DFT results

| compound | case | functional | remark | quadrupole coupling C_Q of ¹⁷O [MHz] |
|---|---|---|---|---|
| amorphous InGaZnO₄ quenched at 270 K/ps | O atom (bonded to 2 Ga and 1 Zn at 1.84 to 1.95 Å), pristine structure from quench run 1 | r2SCAN with semicore states | such values missed their lab check; a learned potential made the glass | 4.20 |